NaTaN<sub>2</sub> (#33) was studied in r²SCAN+rVV10, where its rigidity modulus equals 38 GPa and its Young's modulus (Y) equals 97 GPa.
ScZr<sub>2</sub>N<sub>3</sub> (#186) was studied in r2SCAN, where its rigidity modulus equals 172 GPa and its Young's modulus (Y) equals 418 GPa.
Within r²SCAN+rVV10, In14NbTe14 (P-1) is found to have a rigidity modulus of 15 GPa and a Young's modulus (Y) of 38 GPa.
WGeSi (#107) was studied in r2SCAN, where its rigidity modulus equals 183 GPa and its Young's modulus (Y) equals 426 GPa.
Within LDA, Zr<sub>4</sub>IrPt<sub>3</sub>Au<sub>4</sub> (#38) is found to have a rigidity modulus of 74 GPa and a Young's modulus (Y) of 197 GPa.
Within PBEsol, Ta3Ag (C2/m) is found to have a rigidity modulus of 41 GPa and a Young's modulus (Y) of 115 GPa.
ScHf<sub>4</sub>Ti<sub>4</sub>N<sub>11</sub> (#2) was studied in r2SCAN, where its rigidity modulus equals 146 GPa and its Young's modulus (Y) equals 356 GPa.
CuCd<sub>3</sub> (#194) was studied in r²SCAN+rVV10, where its rigidity modulus equals 33 GPa and its Young's modulus (Y) equals 89 GPa.
TiNb<sub>3</sub>N<sub>6</sub> (#11) was studied in r2SCAN, where its rigidity modulus equals 163 GPa and its Young's modulus (Y) equals 418 GPa.
CuMnO<sub>2</sub> (#63) was studied in r²SCAN+U, where its rigidity modulus equals 45 GPa and its Young's modulus (Y) equals 122 GPa.
Ca<sub>2</sub>HfTiO<sub>6</sub> (#14) was studied in r²SCAN+U, where its rigidity modulus equals 105 GPa and its Young's modulus (Y) equals 263 GPa.
Within r²SCAN+D4, Al<sub>3</sub>SbTe<sub>3</sub> (#25) is found to have a rigidity modulus of 21 GPa and a Young's modulus (Y) of 52 GPa.
Within r2SCAN, BiAs<sub>3</sub>O<sub>9</sub> (#164) is found to have a rigidity modulus of 63 GPa and a Young's modulus (Y) of 163 GPa.
YAlSi (Cmcm) was studied in r2SCAN, where its rigidity modulus equals 69 GPa and its Young's modulus (Y) equals 166 GPa.
Sr2CuScO3Se (P4/nmm) was studied in r2SCAN, where its rigidity modulus equals 46 GPa and its Young's modulus (Y) equals 117 GPa.
Within r2SCAN, ScHfPd<sub>2</sub> (#225) is found to have a rigidity modulus of 34 GPa and a Young's modulus (Y) of 95 GPa.
Ru<sub>3</sub>Zn (#51) was studied in LDA, where its rigidity modulus equals 121 GPa and its Young's modulus (Y) equals 317 GPa.
Within r2SCAN, Ti<sub>3</sub>Al<sub>25</sub> (#166) is found to have a rigidity modulus of 56 GPa and a Young's modulus (Y) of 143 GPa.
Within r²SCAN+rVV10, RaHfS<sub>3</sub> (#62) is found to have a rigidity modulus of 32 GPa and a Young's modulus (Y) of 81 GPa.
Within r²SCAN+rVV10, Ta9CsTe16 (P-3m1, trigonal) is found to have a rigidity modulus of 19 GPa and a Young's modulus (Y) of 47 GPa.
Ba<sub>2</sub>La<sub>2</sub>Zn<sub>13</sub> (#139) was studied in r²SCAN+rVV10, where its rigidity modulus equals 20 GPa and its Young's modulus (Y) equals 52 GPa.
Within r2SCAN, Hf<sub>3</sub>Ta<sub>3</sub>N<sub>8</sub> (#174) is found to have a rigidity modulus of 46 GPa and a Young's modulus (Y) of 129 GPa.
Zr<sub>4</sub>GaSb (#187) was studied in r2SCAN, where its rigidity modulus equals 60 GPa and its Young's modulus (Y) equals 153 GPa.
Within r2SCAN, Na<sub>3</sub>AgMo<sub>2</sub>O<sub>8</sub> (#166) is found to have a rigidity modulus of 27 GPa and a Young's modulus (Y) of 72 GPa.
Within r2SCAN, RaIrAl<sub>4</sub> (#51) is found to have a rigidity modulus of 38 GPa and a Young's modulus (Y) of 95 GPa.
Within PBEsol, Th<sub>6</sub>N<sub>5</sub>F (#12) is found to have a rigidity modulus of 83 GPa and a Young's modulus (Y) of 216 GPa.
Hf<sub>6</sub>Zr<sub>7</sub>AsN<sub>12</sub> (#187) was studied in PBEsol, where its rigidity modulus equals 159 GPa and its Young's modulus (Y) equals 395 GPa.
Cu<sub>2</sub>BeSiTe<sub>4</sub> (#82) was studied in r²SCAN+rVV10, where its rigidity modulus equals 33 GPa and its Young's modulus (Y) equals 84 GPa.
Cs2Ca6Ag2SnSb3 (P4mm) was studied in r²SCAN+rVV10, where its rigidity modulus equals 14 GPa and its Young's modulus (Y) equals 36 GPa.
Within r²SCAN+rVV10, LiSn<sub>2</sub>Te<sub>3</sub> (#71) is found to have a rigidity modulus of 21 GPa and a Young's modulus (Y) of 53 GPa.
ScV<sub>3</sub>O<sub>9</sub> (#2) was studied in r²SCAN+U, where its rigidity modulus equals 42 GPa and its Young's modulus (Y) equals 104 GPa.
BaAg<sub>5</sub>Al<sub>7</sub> (#44) was studied in r2SCAN, where its rigidity modulus equals 47 GPa and its Young's modulus (Y) equals 117 GPa.